Calculated properties

RPBE on r²SCAN geometries run on HfC [Fm-3m], Os migration by the interstitial mechanism (remark: not checked against measurements) finished: migration barrier (in all three dimensions) = 1.00 eV, solution energy at the highest saddle (against bulk Os) = 10.09 eV
optB86b-vdW on r²SCAN geometries run on cubic rhodium aluminide [#221], Al vacancy (V_Al) diffusion, self-diffusion (remark: not checked against measurements; activation energies built on it missed their lab check) finished: migration barrier (in all three dimensions) = 1.96 eV